DFT results

tetragonal BaO2 (I4/mmm) | DFT (r2SCAN) | hole effective mass in the heaviest direction 5.81 m_e | energy separation to the next band at the valence band maximum 0.00 eV | minimum energy separation to the next conduction band for states near the CBM 1.69 eV | minimum energy spacing between the highest and second-highest valence bands near the band edge 0.00 eV
KAg3Se2 (C2/m) | r2SCAN+rVV10 | hole effective mass in the heaviest direction 6.31 m_e | energy separation to the next band at the valence band maximum 0.38 eV | minimum energy separation to the next conduction band for states near the CBM 1.24 eV | minimum energy spacing between the highest and second-highest valence bands near the band edge 0.03 eV | average effective mass of the heavier carrier 0.75 m_e | electron–hole directional contrast 11.5
orthorhombic thallium mercury sulfide (Tl2HgS2) (Pbam) | r2SCAN+rVV10 | hole effective mass in the heaviest direction 2.77 m_e | energy separation to the next band at the valence band maximum 0.33 eV | minimum energy separation to the next conduction band for states near the CBM 0.15 eV | minimum energy spacing between the highest and second-highest valence bands near the band edge 0.23 eV | average effective mass of the heavier carrier 1.29 m_e
trigonal Ba2H2BrF (P3m1) | r2SCAN+rVV10 | hole effective mass in the heaviest direction 28.97 m_e | energy separation to the next band at the valence band maximum 2.48 eV | minimum energy separation to the next conduction band for states near the CBM 0.34 eV | minimum energy spacing between the highest and second-highest valence bands near the band edge 1.85 eV | average effective mass of the heavier carrier 1.30 m_e | ratio of the larger to the smaller of the average electron and hole effective masses 1.30
rhombohedral lithium hafnium oxide (Li8HfO6) (R-3) | DFT (r2SCAN) | hole effective mass in the heaviest direction 3.94 m_e | energy separation to the next band at the valence band maximum 0.05 eV | minimum energy separation to the next conduction band for states near the CBM 0.14 eV | minimum energy spacing between the highest and second-highest valence bands near the band edge 0.00 eV
Ag2TeBr6 (P-31m) | r2SCAN+rVV10 | hole effective mass in the heaviest direction 3.67 m_e | energy separation to the next band at the valence band maximum 0.11 eV | minimum energy separation to the next conduction band for states near the CBM 0.03 eV | minimum energy spacing between the highest and second-highest valence bands near the band edge 0.00 eV | avg. intralayer hole eff. mass 3.67 m_e
monoclinic ScMg4PS4 (Pm) | DFT (r2SCAN) | hole effective mass in the heaviest direction 12.77 m_e | hole density-of-states effective mass 0.79 m_e | energy separation to the next band at the valence band maximum 0.11 eV | minimum energy spacing between the highest and second-highest valence bands near the band edge 0.11 eV | absolute VBM offset between spin channels 0.00 eV
monoclinic tin iodide (SnI2) (C2/m) | r2SCAN+rVV10 | hole effective mass in the heaviest direction 0.959 m_e | energy separation to the next band at the valence band maximum 0.75 eV | limited electron density-of-states effective mass 0.45 m_e
triclinic RbSbS2 (P-1) | DFT (r2SCAN) | hole effective mass in the heaviest direction 12.491 m_e | energy separation to the next band at the valence band maximum 0.14 eV | maximum electron or hole effective mass over all directions 12.49 m_e
monoclinic indium gallium selenide (InGa3Se4) (Pm) | r2SCAN+rVV10 | hole effective mass in the heaviest direction 1.61 m_e | energy separation to the next band at the valence band maximum 1.24 eV | minimum energy separation to the next conduction band for states near the CBM 0.22 eV | minimum energy spacing between the highest and second-highest valence bands near the band edge 1.09 eV | average effective mass of the heavier carrier 0.36 m_e
orthorhombic BiTeI (Pnma) | r2SCAN+rVV10 | hole effective mass in the heaviest direction 1.56 m_e | energy separation to the next band at the valence band maximum 0.10 eV | minimum energy separation to the next conduction band for states near the CBM 0.00 eV | minimum energy spacing between the highest and second-highest valence bands near the band edge 0.00 eV | maximum electron or hole effective mass over all directions 1.56 m_e | larger of the electron and hole density-of-states effective masses 1.87 m_e
orthorhombic strontium bismuth vanadium oxide (Sr2BiVO6) (Cmc21) | DFT (r2SCAN) | hole effective mass in the heaviest direction 32.83 m_e | energy separation to the next band at the valence band maximum 0.58 eV | minimum energy separation to the next conduction band for states near the CBM 0.00 eV | minimum energy spacing between the highest and second-highest valence bands near the band edge 0.49 eV | magnitude of the exchange splitting of the conduction band edge 0.00 eV | absolute VBM offset between spin channels 0.00 eV
RbBaP (F-43m) | r2SCAN+rVV10 | hole effective mass in the heaviest direction 1.64 m_e | energy separation to the next band at the valence band maximum 0.00 eV | minimum energy separation to the next conduction band for states near the CBM 1.09 eV | minimum energy spacing between the highest and second-highest valence bands near the band edge 0.00 eV | p-type Fermi surface complexity factor N_v*K* 9.2
Fe2Se3 (Imm2) | DFT (r2SCAN) | hole effective mass in the heaviest direction 1.218 m_e | energy separation to the next band at the valence band maximum 0.49 eV
tetragonal cesium manganese antimonide (CsMnSb) (P4/nmm) | r2SCAN+rVV10 (remark: or more) | hole effective mass in the heaviest direction 50 m_e
β-GaS | r2SCAN+rVV10 | hole effective mass in the heaviest direction 2.49 m_e | energy separation to the next band at the valence band maximum 1.39 eV | minimum energy separation to the next conduction band for states near the CBM 0.23 eV | minimum energy spacing between the highest and second-highest valence bands near the band edge 1.01 eV | average in-plane m_e* 0.48 m_e